First-principles data

r2SCAN+rVV10 run on AgPb4O4Cl, sheet, +1% biaxial strain in its plane finished: ionization potential (IP) = 5.92 eV
PBEsol run on SnGeSb4Te8, sheet finished: ionization potential (IP) = 4.66 eV
PBEsol run on Sn3PbS2Se2, sheet, -0.75% biaxial strain in its plane (remark: doubtful) finished: ionization potential (IP) = 4.37 eV
HSE06@PBE run on Bi2Te2Se, sheet, +2% biaxial strain in its plane (remark: doubtful) finished: ionization potential (IP) = 6.31 eV
HSE06@PBE run on Pb2SSe, sheet, +1% biaxial strain in its plane finished: ionization potential (IP) = 4.66 eV
r2SCAN run on MoSSe, sheet (remark: doubtful) finished: ionization potential (IP) = 6.22 eV
HSE06@PBE run on Sb2Te2Se, sheet finished: ionization potential (IP) = 5.19 eV
LDA run on GeS, sheet finished: ionization potential (IP) = 4.75 eV
HSE06@PBE run on In2SeS, sheet, +3% biaxial strain in its plane (remark: doubtful) finished: ionization potential (IP) = 6.50 eV
PW91 run on PbSO4, sheet, on the lattice of SnSO4 finished: ionization potential (IP) = 7.50 eV
HSE06+D3(BJ) run on Hf3TiS8, sheet, -2% biaxial strain in its plane finished: ionization potential (IP) = 6.53 eV
PBE+D3(BJ) run on CdBr2, sheet finished: ionization potential (IP) = 7.21 eV
r2SCAN run on GeSSe, sheet, on the lattice of HfSSe (remark: doubtful) finished: ionization potential (IP) = 6.96 eV
r2SCAN run on TiS2, sheet, on the lattice of TiSe2 finished: ionization potential (IP) = 6.48 eV
LDA run on HfZrSn2Se8, sheet finished: ionization potential (IP) = 6.08 eV
SCAN run on PbBi2Se4, sheet, +2% uniaxial strain in its plane, at right angles to a shortest lattice vector finished: ionization potential (IP) = 6.13 eV